First-principles data

compound  symmetry  case  theory  Bader charge of the Ta atom (defect charge +3) [e]
MgZnO2  Pmc21  Ta on Mg's site, an ordered alloy  r²SCAN  2.86